According to PBE+D3(BJ), LiAg7O4 (space group C2/m, monoclinic) has an electron effective mass m* of 1.30 m_0.
According to PBEsol, GeSiO4 (space group Cmmm, orthorhombic) (ε_biax = +2% in the (001) plane, all other strains zero) (remark: without LO-TO splitting) has a highest phonon wavenumber at q = 0 (without LO–TO splitting) of 828 cm-1.
According to r2SCAN, Ba2Na2CS (space group P-6m2, hexagonal) (remark: doubtful) has a harmonic mean of the directional hole effective masses of 1.508 m_0.
At the PET-OMat-S (machine-learned potential) level, WSO6 (space group P4/mmm) shows a C44 of 84.22 GPa.